{"formula": "Ca4SnN4", "sg": "P-1", "xc": "r2SCAN+rVV10", "average volume per atom [Å^3/atom]": 16.5}
{"formula": "Li4Se3S", "sg": "P3m1", "xc": "MACE-MPA-0 (machine-learned potential)", "lowest zone-center optical phonon frequency (negative if imaginary) [cm^-1]": 32.64}
{"formula": "gallium monoxide", "sg": "Immm", "case": "under 8 GPa pressure", "xc": "DFT-r2SCAN", "maximum first-shell bond length around oxygen [angstrom]": 2.054, "volumetric strain [%]": -6.587}
{"formula": "Ba2SbNbO6", "sg": "C2/m", "xc": "DD-RSH-CAM", "calculated bandgap [eV]": 2.62}